compound	case	theory	remark	result
NH3* → NH2* + H* on Ru(0001) precovered with 9.8 NH/nm²	1.02 nm² cell	rev-vdW-DF2	this method missed its lab check on clean surfaces' barriers; the layer rearranges into a higher form than its reference, and a lower one may exist	transition-state energy relative to the adsorbed reactant 1.24 eV; ETS − E(separately adsorbed products) 0.87 eV; saddle-point energy with respect to the gaseous reactant 0.73 eV; difference in gas-referenced transition-state energy between the covered and clean surfaces (covered − clean) 0.71 eV
cyclo[CH2CH2CH2CH2CH2]* + * → cyclo[CH2CH2CH2CH2CH]* + H* over Mo(321)	-	optB88-vdW//rev-vdW-DF2	the same calculation in rev-vdW-DF2 missed its lab check	transition-state energy relative to the adsorbed reactant 0.45 eV; saddle-point energy with respect to the gaseous reactant -0.22 eV